HSE06 on r2SCAN geometries run on amorphous indium gallium zinc oxide with an atomic ratio of In:Ga:Zn = 1:1:4, O atom (bonded to 1 In, 1 Ga and 1 Zn; 3.04 Å from the defect) at an O vacancy (charge 0; the missing O was bonded to 1 In, 1 Ga and 1 Zn; nearest metals In at 1.1 Å, Zn at 1.8 Å, Ga at 2.9 Å, Zn at 3.1 Å and Zn at 3.3 Å) (remark: such values missed their lab check; a learned potential made the glass) finished: quadrupole coupling C_Q of ¹⁷O = 4.26 MHz